r2SCAN run on Au2MnSn in P4/mmm finished: saturation magnetization = 0.67 T, spin polarization of the density of states at the Fermi level = -27 %